Simulation summary

Task: estimate the LDA result for C15b LaMgNi4.
Answer: spin-fluctuation repulsion μs 0.39